Computed values

r2SCAN+rVV10 run on Ca3GeSe4 (R-3m) finished: E_form = -1.76 eV atom⁻¹
r2SCAN+U run on CoO₅Pt₂Rh (Imm2) finished: E_form = -0.74 eV atom⁻¹